{"formula": "amorphous InGaZnO_x (In/Ga/Zn molar ratio 2/1/1)", "case": "O atom (bonded to 2 In, 1 Ga and 1 Zn; to 3 In and 1 Ga without the defect; 3.70 Å from the defect) at an O vacancy holding one H (charge -1; as H on metal; the missing O was bonded to 3 In and 1 Zn; nearest metals In at 2.0 Å, In at 2.1 Å, Zn at 2.3 Å, In at 2.5 Å and Zn at 3.3 Å)", "xc": "r²SCAN", "remark": "such values missed their lab check; a learned potential made the glass; it may ionize in a larger cell; metals trap two of the electrons, and in HSE06 such forms are almost never as stable as charge +1; includes a lasting rearrangement of the glass", "¹⁷O C_Q [MHz]": 2.32, "EFG asymmetry parameter η": 0.27}
{"formula": "gas-phase ion-pair formation e⁻ + Zr(OEt)2 → Zr(OEt)⁺ + OEt⁻ + e⁻", "xc": "B2GP-PLYP-D3(BJ)//ωB97X-D3(BJ)", "remark": "not checked against measurements; a ground state's spin is unsure", "thermochemical threshold at 0 K [eV]": 9.17}
{"formula": "BaSnO₃ perovskite", "case": "(110) film at +2% biaxial strain, space group Cmmm, pseudocubic axes a ≤ b", "xc": "PBEsol on r2SCAN+rVV10 geometries", "remark": "not checked against measurements", "average BEC of O along a [e]": -2.41, "average Z*_bb(O) [e]": -2.41, "mean Born effective charge Z*_cc of O [e]": -2.42}
{"formula": "Si(001)–Si₃N₄ interface", "case": "mean line of the regular Si atoms inside the amorphous Si3N4 in a stack", "xc": "HSE06 ΔSCF", "remark": "one small model of the interface; includes this model's interface dipole", "BE(Si 2p) from the valence-band edge E_V of Si after calibration against a single measured line [eV]": 101.73}